compound & space group & theory & mean bond length between the La site and its 6 nearest neighbours [Å] \\
\hline
Li2LaBiS4 & C2/m, no. 12 & DFT (PBEsol) & 2.851 \\